Simulation summary

According to r2SCANh, BaSrCrRuO6 (space group P3m1) has a r2SCANh band gap of 1.57 eV and a ΔE$_g$ (smallest vertical gap minus band gap, r²SCANh) of 0.03 eV.